Simulation summary

Formula & Space group & Method & Remark & Relative energy E$_{rel}$ (reference: R-3 structure) [meV atom⁻¹] \\
\hline
HgMoF6 & P63/mmc & DFT (LDA) & doubtful: it includes the strain energy of another functional's geometry & 1.76 \\
orthorhombic rubidium germanium chloride & No. 38 & WC & doubtful: it includes the strain energy of another functional's geometry & -57.59 \\
Ba2LuBiO6 & C2/m & MACE-MPA-0 (machine-learned potential) & - & 0.03 \\